DFT results

r2SCAN meta-GGA gives cubic PtAl2 in Fm-3m (fluorite structure, hydrostatically stretched to 2 GPa tension then sheared on (001) along [110], all other stresses relaxed, zero strain and stress at the stretched state) (remark: past the first instability in r2SCAN) a strain normal to the plane (at 35% shear strain) of -9.6 %, a strain normal to the plane (at 38.5% shear strain) of -9.9 %, a strain normal to the plane (at 42% shear strain) of -9.2 %, a strain normal to the plane (at 43.8% shear strain) of -8.6 % and a strain normal to the plane (at 45.5% shear strain) of -8.1 %.
rev-vdW-DF2 gives the reaction HCOOH* → HCO* + OH* on Ir(111) precovered with 1.9 (EtCp) per nm² (1.61 nm² cell) (remark: not checked against measurements) a reaction energy (each species adsorbed separately) of 0.05 eV.
HSE06 at r2SCAN's lattice predicts that the complex formed by H in an interstitial position and Zn on the Ga site in zinc-blende GaAs (charge 0, C3v symmetry, local vibrational mode: the 2nd highest of 2, a bend or wag of H across its bonds to As and Zn, 2-fold degenerate) has a harmonic wavenumber (64-site cell, one k-point) of 433 cm-1.
RPBE//r2SCAN+rVV10 predicts that the reaction HfH4* → Hf vacancy + HfH4(g) at a top Hf atom (originally bonded to 6 F) on amorphous-phase HfOF2 (1.39 nm² supercell) (remark: not checked against measurements; one site of one small amorphous model) has a desorption energy of the etch product of 2.80 eV.
r2SCAN meta-GGA gives the complex formed by Fe on the Ga site and B on the Ga site in wurtzite GaN (charge 0, C1 symmetry, local vibrational mode: the 3rd highest of 7) (remark: may lie within the host's longitudinal optical band) a share of the mode's kinetic energy (on the defect's B) of 0.35, a share of the mode's kinetic energy (on an N 1.67 Å from the defect's B) of 0.14, a share of the mode's kinetic energy (on an N 1.68 Å from the defect's B) of 0.09, a share of the mode's kinetic energy (on an N 1.65 Å from the defect's B) of 0.08, a share of the mode's kinetic energy (on an N 1.66 Å from the defect's B) of 0.02 and an angle of the motion from the c axis (for the defect's B) of 51 degrees.
r2SCAN ΔSCF on HSE06 geometries predicts that a Hf atom (bonded to 6 O at 2.05 to 2.39 Å; 2.0 Å from the defect's centre; 6.3 Å into the monoclinic HfO2 from the other interface) at an O vacancy (charge 0; 5.9 Å into the monoclinic HfO2 from the interface) in a stack of monoclinic HfO2(001) on amorphous SiO2 (remark: atoms' shifts narrowly missed their lab check; one small model of the interface; the frozen core made Hf's shifts 21% too large in test molecules) has a core-level Hf 4f binding-energy shift (relative to the same atom without the defect) of -0.49 eV.
rev-vdW-DF2 predicts that Si2Cl6* → SiCl2SiCl3* + Cl* on Si-terminated PtSi(011) (b < a < c) with 5.1 F nm⁻² preadsorbed (supercell area of 1.58 nm²) (remark: the layer rearranges into a higher form than its reference, and a lower one may exist) has a Si-Cl distance in the transition state (breaking bond) of 2.33 Å, a magnitude of the transition state's imaginary frequency (rigid slab) of 77 cm-1, a net Bader charge on the adsorbate in the transition state of -0.14 e and a zero-point correction to the forward barrier of -0.02 eV.
r2SCAN+rVV10 gives an N atom (in C6H17N3Zr; bonded to 2 C and Zr; N-C 1.35 to 1.46 Å, N-Zr 2.10 Å) of the adsorbed product of the step O-Zr(NMe2)3* + H → O-Zr(NMe2)2(NMeCH2)* + H2 (earlier: Zr(NMe2)4 binds at O-H and loses NMe2 as HNMe2) on α-cristobalite SiO2(101) slab with single (Q3) silanols at a coverage of 4.9 nm⁻² (coverage = 0.61/nm2) (remark: the product may have lower forms) a height above the adsorbate-free surface's top heavy atom of 2.5 Å.
ωB97X-D3(BJ) predicts that the first-order saddle point on the gas-phase ligand-exchange pathway from SiHCl(CH3)2 + BH3 to SiH2ClCH3 + BH2CH3 (on the singlet potential energy surface) has a B-C distance (forming bond) of 1.70 Å and a B-C Mayer bond order (forming bond) of 0.80.
r2SCAN meta-GGA predicts that Mg in an interstitial position in hexagonal Ta5N6 in P63/mcm (remark: not checked against measurements; the ideal crystal is unstable in this method) has a solution energy (against bulk Mg) of -0.25 eV.
rev-vdW-DF2 predicts that a single In adatom on β-Si3N4(10-10) with 4.5 NH2 and 4.5 NH per nm² (unreacted with the surface) (remark: the same calculation in r2SCAN+rVV10 missed its lab check) has a binding energy against the free atom (positive if bound) of 0.78 eV.
optB86b-vdW on r2SCAN geometries gives Rh on the Al site in cubic OsAl in Pm-3m (remark: not checked against measurements) a solution energy (against bulk Rh and bulk Al) of 1.91 eV.
HSE06 hybrid DFT predicts that a C dangling bond (backed by three Si, a C adatom over a second-layer C) with added F near the interface of SiO2 on the polar faces of 4H-SiC (model 2) (0.4 Å into the amorphous SiO2 from interface 1, the Si face, (0001), of 4H-SiC against SiO2) (remark: one site in one model; shallow levels aren't counted; a lower structure may be missing) has a stable charge across the gap of 4H-SiC of 0.00 e.
ωB97M-V/SMD//B3LYP-D4 with no outer waters predicts that the aqueous conversion of [Ru(C6H18N4)(H2O)2]³⁺ (octahedral, doublet, ligand bound by 4 amine N) to [Ru(C6H19N4)(OH)(H2O)2]³⁺ (octahedral, doublet, ligand bound by 3 amine N, protonated at amine N) (balanced by liquid water; ligand, in any protonation state: triethylenetetramine) (remark: not checked against measurements) has a standard Gibbs energy change at 25 °C of 22.6 kJ/mol.
HISS predicts that a substitutional Cl impurity in cubic diamond (C) (net spin moment: 1 μB for charge +2, 2 μB for charge +1) (remark: the spin is unsure; the carrier changes its orbital on the way; such barriers missed their lab check, and real ones can be far lower) has a classical capture barrier from the configuration-coordinate curves (hole capture at charge +1) of 2.40 eV and a Marcus capture barrier (hole capture at charge +1) of 0.16 eV.
HSE06 hybrid DFT predicts that interstitial H near the interface of Si2N2O on Si(001) (0.1 Å into the amorphous Si2N2O from interface 2, bonded to 1 N at charge +1, bonded to 1 Si at charge -1, Fermi level at the VBM of Si, against H2 molecules) (remark: one site in one model; not checked against measurements) has a formation energy (charge 0) of 1.15 eV.
DD-PBE0 on HSE06 geometries gives Y on Al's site next to a vacancy of N in wurtzite AlN in P63mc (charge 0, spin 1/2, about Cs symmetry, nucleus: Al with 3 N at 1.86 to 1.93 Å, 2.98 Å from the atom with the most spin, mean of 2 alike) (remark: the isotropic part lacks core polarization) an isotropic ²⁷Al hyperfine coupling a of 29.6 MHz and an axial ²⁷Al hyperfine coupling b (A∥ = a + 2b) of 6.22 MHz.
r2SCAN meta-GGA gives Sc on the Rh site in orthorhombic RhSi in Pnma (chemical-potential range limited by precipitation of the pure elements or by vacancies forming spontaneously, without other compounds as competing phases) (remark: not checked against measurements) a solution energy (Rh-rich, Sc from bulk Sc) of 1.28 eV and a solution energy (Si-rich, Sc from bulk Sc) of -0.41 eV.
RPBE//rev-vdW-DF2 gives the reaction MoCp(CO)2(NO)* → MoCp(CO)2* + NO* on Mo(321) precovered with 1.8 (Cp) per nm² (supercell area of 1.67 nm²) (remark: the saddle has no imaginary mode on a rigid slab; the clean surface's value is doubtful) an energy of the transition state less that on the clean surface, both relative to the gas of 1.64 eV.
PBE0-D3(BJ)//ωB97X-D3(BJ) predicts that the gas-phase ligand exchange Rh(hfac)(CO)2 + Zn(C2H5)2 → Rh(C2H5)(CO)2 + Zn(C2H5)(hfac) (hfac: hexafluoroacetylacetonate) (remark: not checked against measurements) has a reaction enthalpy at 298 K of -7.8 kJ/mol.
r2SCAN+rVV10//rev-vdW-DF2 gives the dissociation of adsorbed CH3OH into adsorbed CH2OH and H on Ru(0001) with 1.3 preadsorbed Cp ligands per nm² (supercell area of 1.59 nm²) (remark: the same calculation in rev-vdW-DF2 missed its lab check on clean surfaces' barriers; any barrier to entering the layer is left out) an energy of the transition state relative to the gas-phase reactant of -0.15 eV.
DD-r2SCAN gives the complex formed by a substitutional Pt impurity and a substitutional C impurity in Si-I (net spin moment: 0 μB for charge 0, 1 μB for charge -1) (remark: from an extrapolated curve; such barriers missed their lab check, and real ones can be far lower) a classical capture barrier from the configuration-coordinate curves (electron capture at charge 0) of 0.04 eV.
r2SCAN meta-GGA gives an O atom (bonded to 2 Ga and 2 Zn; 3.46 Å from the defect) at interstitial H (charge +1; as a hydroxyl; nearest metals Ga at 2.5 Å, Zn at 2.6 Å, Ga at 2.7 Å, In at 2.7 Å and In at 2.8 Å) in amorphous In-Ga-Zn oxide (In:Ga:Zn = 1:1:2) (remark: not checked against measurements; a learned potential made the glass; includes a lasting rearrangement of the glass; without the cell's charged background, about 0.2 eV higher per unit of positive charge; with the core hole its sign may differ) an initial-state O 1s binding-energy shift (relative to its element's mean in the defect-free film) of 1.04 eV and an initial-state O 1s binding-energy shift (relative to the same atom without the defect) of 0.74 eV.
r2SCAN meta-GGA predicts that an In atom (bonded to 6 O; 2.85 Å from the defect) at interstitial H (charge +1; as a hydroxyl; nearest metals In at 2.6 Å, In at 2.7 Å, In at 2.8 Å, In at 2.9 Å and Ga at 3.1 Å) in a-In–Ga–Zn–O with cation ratio In:Ga:Zn = 4:2:3 (remark: not checked against measurements; a learned potential made the glass; without the cell's charged background, about 0.2 eV higher per unit of positive charge; with the core hole its sign may differ) has an initial-state In 1s binding-energy shift (relative to its element's mean in the defect-free film) of 0.13 eV and an initial-state In 1s binding-energy shift (relative to the same atom without the defect) of 0.30 eV.
HSE06 hybrid DFT predicts that vanadium on the Al site in tetragonal ordered AlSb0.5As0.5 in P-4m2 (alloy with an ordered atomic arrangement) has a distance from the V atom to its nearest neighbour, As (charge 0) of 2.51 Å, a displacement of the V atom from the lattice site (charge 0) of 0.10 Å, a distance from the V atom to its nearest neighbour, As (charge -1) of 2.54 Å and a displacement of the V atom from the lattice site (charge -1) of 0.27 Å.
LAK on r2SCAN geometries gives an O atom (bonded to 4 In; 3.17 Å from the defect) at an O vacancy holding one H (charge +1; as H on metal; the missing O was bonded to 3 In and 1 Zn; nearest metals In at 2.2 Å, In at 2.3 Å, Zn at 2.7 Å, In at 2.7 Å and Zn at 3.6 Å) in a-In–Ga–Zn–O with cation ratio In:Ga:Zn = 10:1:1 (remark: such values missed their lab check; a learned potential made the glass) a quadrupole coupling C_Q of ¹⁷O of 2.59 MHz.
HSE06 ΔSCF on r2SCAN geometries predicts that a Zn atom (neighbours O at 1.92, 2.11 and 2.14 Å; H at 1.57 Å; nearest metal Ga at 2.85 Å; 1.57 Å from the defect) at an O vacancy holding one H (charge -1; as H on metal; the missing O was bonded to 1 Ga and 2 Zn; nearest metals Zn at 1.5 Å, Zn at 2.1 Å, Ga at 2.7 Å, Ga at 2.9 Å and Ga at 3.4 Å) in amorphous Ga-Zn-O with Ga:Zn = 1:1 (remark: not checked against measurements; a learned potential made the glass; metals trap two of the electrons; without the cell's charged background, about 0.2 eV higher per unit of positive charge) has a core-level Zn 2p binding-energy shift (relative to its element's mean in the defect-free film) of 0.28 eV.
PBE0-D3(BJ)//ωB97X-D3(BJ) gives the reactant complex of the gas-phase oxidative addition RhCl(CO) + Cl2 → RhCl3(CO) (triplet) (remark: not checked against measurements) an enthalpy at 298 K relative to the separated reactants of -32.6 kJ/mol.
r2SCAN on HSE06 geometries gives Ru on Zr's site in monoclinic ZrO2 in P21/c (charge +1, spin 3/2, about C1 symmetry, nucleus: Ru with 6 O at 1.87 to 2.06 Å, part of the defect and with the most spin) a net spin on the atom (in its Voronoi cell) of 2.059 electrons.
PBEsol ΔSCF on r2SCAN+rVV10 geometries gives an O atom (in HOZn; bonded to H and Zn, and to Ga of the surface; accepting an H bond from O) of the adsorbed product of the step O-ZnEt* + H2O → O-Zn(OH)* + C2H6 (earlier: ZnEt2 binds at O-H and loses Et as C2H6) on hydroxylated β-Ga2O3(010) (5.8 terminal OH/nm², 5.8 bridging OH/nm²) (coverage = 0.73/nm2) (remark: its lab check passed, but had no case like this; the product may have lower forms) a core-level O 1s binding energy (from the vacuum level of the adsorbate-free surface, calibrated to one measured line) of 537.31 eV and a core-level O 1s binding-energy shift (relative to the substrate's own line) of 1.54 eV.
r2SCAN+rVV10//rev-vdW-DF2 gives CoCl2 adsorbed on the Si-terminated CoSi2(111) surface precovered with 16.1 Si atoms/nm² (supercell area of 1.12 nm²) (remark: the same calculation in rev-vdW-DF2 missed its lab check on clean surfaces; it may split as it lands) an adsorption energy (negative if bound) of -2.86 eV and a change in adsorption energy from the clean surface (positive if weaker) of 0.13 eV.
r2SCAN ΔSCF on r2SCAN+rVV10 geometries gives a surface Ti atom (bonded to H and 5 N; 0.1 Å below the adsorbate-free surface's top heavy atom; one of 2 alike) beside intact adsorbed SiH3(NMe2) on clean TiN(100) surface (coverage = 0.86/nm2) (remark: its lab check passed, but had no case like this; its calibration, in a metal, may not carry over) a core-level Ti 2p3/2 binding energy (from the Fermi level, calibrated to one measured line) of 454.80 eV.